Within r2SCAN+rVV10, the (100) surface of polar orthorhombic (Pmn21) HfO2 (with water at a chemical potential of -1.5 eV from a free molecule's energy at 0 K, lowest termination found) (remark: this method missed its lab check) is found to have a surface energy of 1.67 J/m².